Q: What does harmonic phonons in HSE06 (as a correction to r2SCAN's) give for hexagonal zinc metatitanate?
A: The HSE06 rms displacement of Ti along one axis at 298 K is 0.067 Å and the average vibrational frequency of Ti (HSE06) is 326 cm-1.